{"compound": "CsPdF6", "space_group": "R-3m", "system": "Ir substituting for Pd, 1 in 8", "method": "r²SCAN", "electronic DOS in a window of about ±0.4 eV centered on the Fermi energy [states/eV per atom]": 0.648, "spin polarisation of the electronic states near the Fermi level [%]": -35.11, "total spin magnetic moment of the cell [Bohr magnetons]": 3.193, "maximum atom-resolved spin moment [Bohr magnetons]": 1.369}
{"compound": "Mn2AgAuCu2Al2", "space_group": "P-4m2", "method": "SOGGA", "remark": "doubtful", "electronic DOS in a window of about ±0.4 eV centered on the Fermi energy [states/eV per atom]": 0.348, "spin polarisation of the electronic states near the Fermi level [%]": -20.02}
{"compound": "tetragonal strontium bismuth oxide (Sr7Bi3O2)", "space_group": "I4/mmm", "system": "barium incorporated on the strontium sublattice (BaSr) (site 3 of 3), substitution level 1/14", "method": "r²SCAN", "electronic DOS in a window of about ±0.4 eV centered on the Fermi energy [states/eV per atom]": 0.418}
{"compound": "orthorhombic zirconium tin nitride (Zr3SnN)", "space_group": "Cmcm", "system": "aluminum incorporated on the tin sublattice (AlSn), substitution level 1/6", "method": "PBEsol", "electronic DOS in a window of about ±0.4 eV centered on the Fermi energy [states/eV per atom]": 0.511}
{"compound": "monoclinic Ti2TaMo6 intermetallic", "space_group": "C2/m", "method": "HSE06", "electronic DOS in a window of about ±0.4 eV centered on the Fermi energy [states/eV per atom]": 0.673}
{"compound": "orthorhombic BaCa2Au2 intermetallic", "space_group": "Cmc21", "system": "rubidium incorporated on the barium sublattice (RbBa), substitution level 1/6", "method": "r²SCAN", "electronic DOS in a window of about ±0.4 eV centered on the Fermi energy [states/eV per atom]": 0.647}
{"compound": "β-molybdenum diboride", "space_group": "R-3m", "system": "palladium incorporated on the molybdenum sublattice (PdMo), doped with 7.14% palladium", "method": "AM05", "electronic DOS in a window of about ±0.4 eV centered on the Fermi energy [states/eV per atom]": 0.265}
{"compound": "Ti2GaN MAX phase", "system": "aluminum incorporated on the gallium sublattice (AlGa), substitution level 1/8", "method": "r2SCAN+rVV10", "electronic DOS in a window of about ±0.4 eV centered on the Fermi energy [states/eV per atom]": 0.409}